DFT results

phonons alone in r²SCAN, at 300 K gives B2 LuAu an electron mean free path λ at 300 K (r2SCAN) of 6.3 nm.
phonons alone in r²SCAN, at 300 K predicts that YAl2 (Fd-3m) has an electron mean free path λ at 300 K (r2SCAN) of 7.6 nm.
phonons alone in r²SCAN, at 300 K gives Na4MgGe (P4/nmm) an electron mean free path λ at 300 K (r2SCAN) of 16.0 nm.
phonons alone in r²SCAN, at 300 K predicts that NbGa3 (I4/mmm) has an electron mean free path λ at 300 K (r2SCAN) of 29.1 nm.
phonons alone in r²SCAN, at 300 K gives rock-salt lutetium monosulfide (Fm$\bar{3}$m) an electron mean free path λ at 300 K (r2SCAN) of 3.6 nm.
phonons alone in r²SCAN, at 300 K predicts that D023-ZrGa$_{3}$ has an electron mean free path λ at 300 K (r2SCAN) of 15.2 nm.
phonons alone in r²SCAN, at 300 K gives BaIr$_{2}$BP (P4/nmm) an electron mean free path λ at 300 K (r2SCAN) of 3.9 nm.
phonons alone in r²SCAN, at 300 K predicts that BaRh (Cmcm) has an electron mean free path λ at 300 K (r2SCAN) of 8.0 nm.